Computed values

The recoil ejection of CuI from the surface of clean Cu(111) surface after addition of 6.1 I/nm² (single trajectory, E_recoil = 5.973 eV, whole-group kick of CuI (shared ligands counted) outward along the surface normal, 9 Cu-Cu + 2 I-Cu anchoring bonds, Cu depth 2.22 Å below the highest atom, 0.66 nm² cell at 0 K) was studied in r2SCAN molecular dynamics, where its net spin moment inside the atomic spheres of the CuI at 23.03 fs equals 0.00 μ_B, its net spin moment inside the atomic spheres of the CuI at 46.46 fs equals 0.00 μ_B, its net spin moment inside the atomic spheres of the CuI at 66.68 fs equals 0.00 μ_B, its net spin moment inside the atomic spheres of the CuI at 92.21 fs equals 0.00 μ_B, its net spin moment inside the atomic spheres of the CuI at 125.94 fs equals 0.00 μ_B and its net spin moment inside the atomic spheres of the CuI at 153.1 fs equals 0.00 μ_B.